Simulation summary

rhombohedral ordered Mg0.5Cd0.5O(10-14) surface (space group R-3m, rhombohedral) by HSE06, as a correction to r2SCAN+rVV10 → HSE06 ionization potential 5.71 eV, electron affinity χ of the lowest-energy surface calculated with HSE06 2.73 eV